| formula | space group | system | functional | remark | result |
|---|---|---|---|---|---|
| the gas-phase reaction Ti(NEtMe)4 + HF → TiF(NEtMe)3 + HNEtMe | - | - | transition-state theory on ωB97M-V//PBE0-D3(BJ) | not checked against measurements; the reactants first form a complex; the barrier from the reactants' complex may be much higher | log10 of the reaction frequency per molecule (s⁻¹) in 100 Pa of co-reactant at 200 °C 5.5; log10 of the reaction frequency per molecule (s⁻¹) in 100 Pa of co-reactant at 300 °C 4.9; log10 of the reaction frequency per molecule (s⁻¹) in 100 Pa of co-reactant at 400 °C 4.4 |
| Pd3 cluster on W(110) | - | lowest form found, unreacted with the surface | RPBE | the same calculation in r2SCAN+rVV10 missed its lab check | energy per atom to break the cluster up completely into isolated adatoms on the surface 0.02 eV; detachment energy of one atom to an isolated adatom 0.06 eV; E$_b$ = (E$_{slab}$ + n E$_{atom}$ − E$_{cluster}$/slab)/n 4.00 eV |
| gaseous Al(CH3)3 | - | 10 Pa in 100 Pa of N2 | CCSD(T)//PBE0-D3(BJ) | not checked against measurements | log10 of the thermodynamic equilibrium fraction of formula units found as monomers at T = 100 °C 0.0; log10 of the thermodynamic equilibrium fraction of formula units found as monomers at T = 200 °C 0.0; log10 of the thermodynamic equilibrium fraction of formula units found as monomers at T = 300 °C 0.0; log10 of the thermodynamic equilibrium fraction of formula units found as monomers at T = 400 °C 0.0 |
| the aqueous cleavage of the Ti-O bond of Ti(OH)2F-OTi(OH)3 (a cluster model of TiO2) by HCl | - | 3 further explicit waters, etchant at 1 mol/L, its parts already together, a path on which the metal first binds the new group | ωB97M-V/SMD//B3LYP-D4 | this method missed its lab check; includes the metal's uptake of water; the metal may hold too few waters; forms with a further bridge, which can be much lower, were left out | E$_{el}$(reactant complex) − E$_{el}$(separated reactants) -91.6 kJ mol⁻¹; electronic energy of the first transition state (Ti-Cl bond formation) relative to the separated reactants -54.8 kJ mol⁻¹; electronic energy of intermediate I1 (bond retained, non-aqua ligand newly attached to the metal) measured from the separated-reactant limit -93.4 kJ mol⁻¹; electronic energy ΔE of the second TS (transfer of H) measured from the separated reactants -58.3 kJ mol⁻¹; E$_{el}$(INT2) − E$_{el}$(separated reactants) with the bond intact and a new non-H2O ligand on the metal -72.4 kJ mol⁻¹; electronic energy of TS3 (Ti-O bond cleavage) relative to the separated reactants -68.6 kJ mol⁻¹ |
| Ni$_2$Si | Pnma | Ni randomly substituted for Si, 12.0 per 100 lattice sites, or 36% of the Si sites, atoms at rest, averaged over directions | r2SCAN + Kubo-Greenwood on PBEsol geometries | not checked against measurements; a cell changed shape, which a film might not allow | residual resistivity ρ$_0$ 61.1 μΩ·cm; residual resistivity per unit defect concentration 5.1 μΩ cm per % of sites |
| H interstitial near the m-ZrO$_2$(001)/a-SiO$_2$ interface | - | 6.3 Å into the amorphous SiO2 from interface 1, bonded to 1 O at charge +1, bonded to 1 Si at charge -1 | HSE06 | one site in one model; its depth differs with its charge; this method missed its lab check; includes rebonding | ΔQ = (Σ m$_i$ ΔR_i²)^½ between charge states +1 and -1 8.7 amu^½ Å |
| 4H-SiC | P63mc | interstitial Au, net spin 0 μB at charge +1 and 1 μB at charge 0, in a metastable form at charge +1 | DD-r2SCAN | one charge is never the lowest (negative U); such values missed their lab check | energy released on relaxing charge state +1 from the equilibrium geometry of charge state 0 to its own 0.69 eV; Huang–Rhys factor S for relaxation in charge state +1 from the geometry of charge state 0 28; 1D effective phonon energy ħΩ, charge +1, +1/0 CCD 22 meV; energy released on relaxing charge state 0 from the equilibrium geometry of charge state +1 to its own 0.79 eV; Huang–Rhys factor S for relaxation in charge state 0 from the geometry of charge state +1 30; 1D effective phonon energy ħΩ, charge 0, +1/0 CCD 24 meV |
| CuAl$_2$ | I4/mcm | migration of the Ar interstitial, at the highest saddle for diffusion along [001], Ar next to 8 Al, host Al displaced off the lattice sites | r²SCAN | - | net Bader charge of argon -0.38 e; argon atomic volume V from Bader partitioning 17.1 Å^3 |
| gaseous As(SiH3) | - | name: (silyl)arsenic | ωB97M-V//ωB97X-D3(BJ) | - | energy change of the cation on relaxation from the neutral geometry (with rearrangement) -0.87 eV; ΔE$_{relax}$ (anion, neutral geometry → anion geometry) -0.13 eV |
| p(2×1)-O/Mo(110) (0.5 ML, threefold hollow) | - | C atom (in C2H5O; bonded to 2 H, O and C) of reacted Si(OEt)4 (split into C6H15O3Si (on Mo and O) and C2H5O (on Mo)), coverage 0.89 per nm² | RPBE ΔSCF on r2SCAN+rVV10 geometries | not checked against measurements; other products may be lower | core-level C 1s binding-energy shift (relative to C bonded to 2 H, O and C in gaseous Si(OEt)4, after adding the adsorbate-free surface's work function) -0.87 eV |
| amorphous In-Ga-Zn oxide (In:Ga:Zn = 3:1:2) | - | Ga atom (bonded to 4 O at 1.81 to 1.90 Å), defect-free, quenched sample 6 | r²SCAN | such values missed their lab check; a learned potential made the glass | ⁷¹Ga NMR quadrupolar coupling parameter C_Q -16.0 MHz; EFG asymmetry parameter η 0.75 |
| alpha-quartz SiO2 | P3221 | Al on Si's site next to interstitial F, charge +1, spin 1/2, about C1 symmetry, nucleus: O with 2 Si at 1.60 to 1.63 Å, 2.52 Å from the atom with the most spin | HSE06 | a lower, rearranged state exists; HSE06, which gave the structure, may spread the hole too far | isotropic hyperfine parameter a for ¹⁷O -12.7 MHz; uniaxial hyperfine constant b of the oxygen-17 nucleus (A∥ = a + 2b) -17.5 MHz; ¹⁷O quadrupole coupling constant -4.70 MHz; EFG asymmetry parameter η 0.46; Voronoi spin population of the atom 0.099 electrons; s-orbital spin population in the atom's PAW sphere 0.002 electrons |
| the reaction CH2C(C)C(CH3)CO* → CHC(C)C(CH3)CO* + H* on Ru(10-15) | - | - | r2SCAN+rVV10//rev-vdW-DF2 | the same calculation in rev-vdW-DF2 missed its lab check; the barrier may be far too high, as the path may not begin at the reactant's lowest pose | forward barrier E$_a$,fwd, referenced to the adsorbed reactant 1.03 eV |
| TiO$_2$/SnO$_2$ superlattice (rutile phase, (110) stacking) | - | 1 and 3 cation planes in turn, stress-free, space group Pm, the ideal rutile cell's axes a ≤ b | PBEsol | the same calculation in PBEsol on the r2SCAN+rVV10 structure missed its lab check | ε$_∞$ along a 4.79; ion-clamped dielectric constant along b 4.79; electronic (ion-clamped) permittivity along c 5.43 |
| gaseous NI2⁺ | - | cation of: nitrogen diiodide | ωB97M-V//ωB97X-D3(BJ) | a ground state's spin is unsure | spin multiplicity of the ground state 3 |
| amorphous WO3 with 4.1 OH per nm² (a model of tungsten's native oxide) | - | reaction BuPO3H2 → O2P(OH)Bu* + H* (by O-H scission; BuPO3H2 = butylphosphonic acid), 1.46 nm² cell, gas at 10 Pa | transition-state theory on rev-vdW-DF2//r2SCAN+rVV10 | this method missed its lab check on sticking probabilities; a lower path may exist; one patch of a glass that a learned potential made; the product can fall back, so it assumes a further step that takes 1 s; the product is barely a minimum; with estimated vibrations | log10(r$_{net}$ / s⁻¹) per site at 150 °C, competing reactions neglected -7.1; log10(r$_{net}$ / s⁻¹) per site at 250 °C, competing reactions neglected -6.5; log10(r$_{net}$ / s⁻¹) per site at 350 °C, competing reactions neglected -8.1; log10(r$_{net}$ / s⁻¹) per site at 450 °C, competing reactions neglected -9.3 |
| tetragonal (P4mm) BaTiO$_3$(001) sandwiched between short-circuited Pt(001) electrodes | - | 17 cation planes thick, ending in BaO, at -1% biaxial strain, fcc Pt strained to fit the film, abrupt single-domain model | PBEsol with a finer k-mesh on r2SCAN+rVV10 geometries | the same calculation in HSE06 missed its lab check | electron injection barrier at the electrode from which the polarization points away 0.37 eV; electron Schottky barrier height with polarization pointing toward the interface 0.82 eV; hole injection barrier at the electrode from which the polarization points away 1.48 eV; Schottky barrier for holes Φ$_{Bp}$ (P toward the contact) 1.03 eV |
| amorphous oxide with a metal composition of In:Ga:Zn = 1:1:4 | - | O atom (bonded to 3 Zn; 3.50 Å from the defect) at an O vacancy holding one H (charge -1; as H on metal; the missing O was bonded to 4 Zn; nearest metals Zn at 1.1 Å, Zn at 1.6 Å, Zn at 2.2 Å, Zn at 3.2 Å and Zn at 3.3 Å) | LAK on r2SCAN geometries | such values missed their lab check; a learned potential made the glass; metals trap two of the electrons, and in HSE06 such forms are almost never as stable as charge +1; includes a lasting rearrangement of the glass | C_Q(¹⁷O) 4.00 MHz |
| reaction ZnCl$_2$(C$_2$H$_4$)(g) + e⁻ → ZnCl(C$_2$H$_4$)(g) + Cl⁻(g) | - | - | CCSD(T)//ωB97X-D3(BJ) | not checked against measurements | thermochemical threshold at 0 K 0.78 eV |
| InP | F$\bar{4}$3m | γ-line for a rigid shift of 1/2[1$\bar{1}$0] on the (111) plane, in the shuffle set, under 3% compressive strain along the plane's normal, counting the work against that constant stress | HSE06 on r2SCAN geometries | not checked against measurements | γ$_{usf}$, relaxed parallel as well as perpendicular to the slip plane 890 mJ/m² |
| (110) facet of CoSi$_2$, Co/Si-terminated, with adsorbed PF$_3$ | - | 1.21 nm² cell | harmonic free energies on rev-vdW-DF2 | not checked against measurements; rough, and ignores reactions | equilibrium areal density of the adsorbate at 200 °C and a PF$_3$ pressure of 10 Pa 3.3 per nm²; equilibrium areal density of the adsorbate at 300 °C and a PF$_3$ pressure of 10 Pa 0.0 per nm²; equilibrium areal density of the adsorbate at 400 °C and a PF$_3$ pressure of 10 Pa 0.0 per nm² |
| Sc-doped wurtzite AlN with Sc on 25% of cation sites | - | (0001) film at -2% biaxial strain, one quasi-random Al36Sc12N48 cell, single domain | r²SCAN | not checked against measurements | C11 355 GPa; C12 165 GPa; C13 131 GPa; C33 303 GPa; C44 94 GPa |
| PH$_3$ on bare wurtzite-structured ZnO(10$\bar{1}$0) | - | coverage 0.75 per nm², intact | rev-vdW-DF2//r2SCAN+rVV10 | not checked against measurements | E$_{ad}$ (negative values indicate attraction to the surface) -0.94 eV |
| hydrogen-covered (100) face of Si$_{0.5}$Ge$_{0.5}$ (2×1 phase, one H bound to each dimer atom) | - | band of the torsion of CH3 bonded to N (mixed with the skeletal bend at Hf bonded to three N and Si; motion of the slab's own bonds; 4 modes per cell) at the reacting site after the step Si-H* + Hf(NMe2)4 → Si-Hf(NMe2)3* + HNMe2, 1.2 nm² cell | r2SCAN+rVV10 | one random arrangement of the alloy; the product may have lower forms | ν̃_harm of the band's lowest-wavenumber component 300 1/cm; upper end of the band's harmonic frequency range 334 1/cm; harmonic vibrational wavenumber for light polarised along the surface normal 313 1/cm; ω$_{harm}$ (E ∥ surface) 319 1/cm |